Compound  Symmetry  Theory  Total DOS at the Fermi energy calculated with SOC [per eV per atom]
BiPd₄Ca₂Sb₃  P-4m2  DFT (r2SCAN)  0.38